platinum diselenide (0001) on top of lead selenide (100); r2SCAN+rVV10; minimum interfacial distance: 3.50 Å; interface dipole Δ: 0.423 eV
Ni3Ir on amorphous HfO2; DFT (r2SCAN) (remark: a learned potential made the glass); vacuum work function of the separated metal slab: 4.42 eV; W<sub>sep</sub> (unrelaxed): 1.98 J m-2
NaErS<sub>2</sub>(10-14) on top of germanium(100); r2SCAN+rVV10; minimum interfacial distance: 2.44 Å; interface dipole Δ: -1.43 eV
TaNbO<sub>2</sub>N<sub>2</sub> (C2/m); DFT (r2SCAN); E<sub>form</sub>: -2.05 eV per atom
P-3m1 TiTe2(0001) on Fm-3m KI(100); r2SCAN+rVV10 with HSE06 band edges (remark: this method failed a lab check: a barrier's change between two metals on one substrate); E<sub>c</sub> − E<sub>F</sub> at the interface: 3.56 eV; E<sub>F</sub> − E<sub>v</sub> at the interface: 1.15 eV
vanadium diboride (10-12) on top of aluminum antimonide (110); r2SCAN+rVV10; minimum interfacial distance: 2.13 Å; interface dipole Δ: -0.612 eV
lanthanum oxysulfide (01-11)/silicon(100); r2SCAN+rVV10 with HSE06 band edges; valence-band offset (La<sub>2</sub>O<sub>2</sub>S minus Si): -2.55 eV; conduction-band offset (La<sub>2</sub>O<sub>2</sub>S minus Si): 0.415 eV
TiAl on AlP(110); r2SCAN with HSE06 band edges (remark: this method failed a lab check: a barrier's change between two contacts on one III–V crystal; this method failed a lab check: a barrier's change between two nitrides or other such compounds on Si or Ge); E<sub>c</sub> − E<sub>F</sub> at the interface: 0.451 eV; E<sub>F</sub> − E<sub>v</sub> at the interface: 1.81 eV
Fm-3m Pt(111) on F-43m TiPtGe(110), fit 2; r2SCAN+rVV10 with HSE06 band edges (remark: this method failed a lab check: a barrier's change between two metals on one substrate); E<sub>c</sub> − E<sub>F</sub> at the interface: 0.996 eV; E<sub>F</sub> − E<sub>v</sub> at the interface: 0.508 eV
Ta(110) on Hf-ended SrHfO3(010) (orthorhombic perovskite structure); r2SCAN+rVV10 with HSE06 band edges; E<sub>c</sub> − E<sub>F</sub> at the interface: 1.89 eV
film of gold(111) on TaRuSb(110); r2SCAN+rVV10 with HSE06 band edges (remark: this method failed a lab check: a barrier's change between two metals on one substrate); E<sub>c</sub> − E<sub>F</sub> at the interface: 0.677 eV; E<sub>F</sub> − E<sub>v</sub> at the interface: 0.570 eV
potassium telluride (111) on top of tungsten diselenide (0001); r2SCAN+rVV10; work per unit area to separate the interface into two free surfaces: 0.253 J m-2; minimum interfacial distance: 3.49 Å; interface dipole Δ: -0.812 eV
thulium(0001) on top of tellurium(10-10); r2SCAN+rVV10; minimum interfacial distance: 2.93 Å; interface dipole Δ: -1.11 eV
gold(100) on top of barium metaplumbate (121); r2SCAN+rVV10 (remark: this method failed a lab check: work of separation); work per unit area to separate the interface into two free surfaces: 1.46 J m-2
PZT 50/50 (100) [perovskite (110)] on top of lanthanum yttrium oxide (100); r2SCAN+rVV10; work per unit area to separate the interface into two free surfaces: 2.58 J m-2; minimum interfacial distance: 1.96 Å; interface dipole Δ: 0.863 eV
antimony(0001) on top of BiGaO<sub>3</sub>(001); r2SCAN+rVV10; minimum interfacial distance: 2.69 Å; interface dipole Δ: -0.160 eV
R-3m RbYS2(0001) on Fm-3m CaS(100); r2SCAN+rVV10; work per unit area to separate the interface into two free surfaces: 0.158 J m-2; minimum interfacial distance: 3.60 Å; interface dipole Δ: -0.507 eV
film of Ni<sub>3</sub>Sn<sub>4</sub>(20-1) on calcium hydride (001); r2SCAN+rVV10 with HSE06 band edges (remark: this method failed a lab check: a barrier's change between two metals on one substrate); E<sub>c</sub> − E<sub>F</sub> at the interface: 1.54 eV; E<sub>F</sub> − E<sub>v</sub> at the interface: 2.59 eV
rubidium telluride (111)/germanium(111); r2SCAN+rVV10 with HSE06 band edges; valence-band offset (Rb<sub>2</sub>Te minus Ge): -2.38 eV; conduction-band offset (Rb<sub>2</sub>Te minus Ge): -0.526 eV
interface between tungsten(110) and lithium tantalate (10−10); r2SCAN+rVV10 (remark: this method failed a lab check: a work of adhesion's change between two substrates); reversible work per unit area to separate the interface into two free surfaces: 1.81 J m-2; work of adhesion (capped at twice the metal surface energy): 1.81 J m-2; contact angle θ: 122 deg
film of niobium monoboride (010) on gallium arsenide (110); r2SCAN+rVV10 with HSE06 band edges (remark: this method failed a lab check: a barrier's change between two metals on one substrate); E<sub>c</sub> − E<sub>F</sub> at the interface: 0.867 eV; E<sub>F</sub> − E<sub>v</sub> at the interface: 0.439 eV
cesium fluoride (100)/Ba<sub>2</sub>ZrO<sub>4</sub>(001); r2SCAN+rVV10 with HSE06 band edges; valence-band offset (CsF minus Ba<sub>2</sub>ZrO<sub>4</sub>): -2.80 eV; conduction-band offset (CsF minus Ba<sub>2</sub>ZrO<sub>4</sub>): -0.0639 eV
titanium diboride (0001) on top of ruthenium(0001); r2SCAN+rVV10; work per unit area to separate the interface into two free surfaces: 5.76 J m-2; minimum interfacial distance: 2.44 Å; contact potential difference (CPD): -0.303 eV
In0.875Al0.125As/In0.4375Ga0.5625As0.3125Sb0.6875 on InAs0.8125Sb0.1875(001); HSE06 + SOC; conduction-band offset (In<sub>0.4375</sub>Ga<sub>0.5625</sub>As<sub>0.3125</sub>Sb<sub>0.6875</sub> minus In<sub>0.875</sub>Al<sub>0.125</sub>As): 0.316 eV; valence-band offset (In<sub>0.875</sub>Al<sub>0.125</sub>As minus In<sub>0.4375</sub>Ga<sub>0.5625</sub>As<sub>0.3125</sub>Sb<sub>0.6875</sub>): -0.445 eV; calculated bandgap of In<sub>0.875</sub>Al<sub>0.125</sub>As: 0.342 eV; calculated bandgap of In<sub>0.4375</sub>Ga<sub>0.5625</sub>As<sub>0.3125</sub>Sb<sub>0.6875</sub>: 0.213 eV
P63/mmc Ta2AlC(0001) on R3m BaTiO3(11-20); r2SCAN+rVV10 with HSE06 band edges (remark: this method failed a lab check: a barrier's change between two metals on one substrate); E<sub>c</sub> − E<sub>F</sub> at the interface: 0.277 eV; E<sub>F</sub> − E<sub>v</sub> at the interface: 3.39 eV
Hg0.625Mg0.375Te/MgTe on CdTe(001); HSE06 + SOC; conduction-band offset (MgTe minus Hg<sub>0.625</sub>Mg<sub>0.375</sub>Te): 1.42 eV; valence-band offset (Hg<sub>0.625</sub>Mg<sub>0.375</sub>Te minus MgTe): 0.747 eV; calculated bandgap of Hg<sub>0.625</sub>Mg<sub>0.375</sub>Te: 0.767 eV; calculated bandgap of MgTe: 2.93 eV
Cmcm TiSi2(010) on Cmcm SnSe(111); r2SCAN+rVV10; minimum interfacial distance: 2.51 Å; interface dipole Δ: -0.0872 eV
NdMg<sub>2</sub>(110) on top of silicon carbide (110) (F-43m); r2SCAN+rVV10 (remark: this method failed a lab check: work of separation); work per unit area to separate the interface into two free surfaces: 2.95 J m-2
Ag<sub>2</sub>BaS<sub>2</sub>(0001) on top of hafnium oxide (010) (Pbca); r2SCAN+rVV10; work per unit area to separate the interface into two free surfaces: 0.699 J m-2; minimum interfacial distance: 2.28 Å; interface dipole Δ: -0.334 eV
hafnium silicate (110) on top of titanium dioxide (100) (P4<sub>2</sub>/mnm), lattice match 2; r2SCAN+rVV10; work per unit area to separate the interface into two free surfaces: 2.04 J m-2; minimum interfacial distance: 1.94 Å; interface dipole Δ: 0.299 eV
cubic germanium telluride (100) on top of Cu<sub>2</sub>CdSiSe<sub>4</sub>(010); r2SCAN+rVV10; work per unit area to separate the interface into two free surfaces: 0.328 J m-2; minimum interfacial distance: 2.41 Å; interface dipole Δ: 0.0561 eV
AuSn(10-10) on top of manganese dioxide (100); r2SCAN+rVV10 (remark: this method failed a lab check: work of separation); work per unit area to separate the interface into two free surfaces: 1.47 J m-2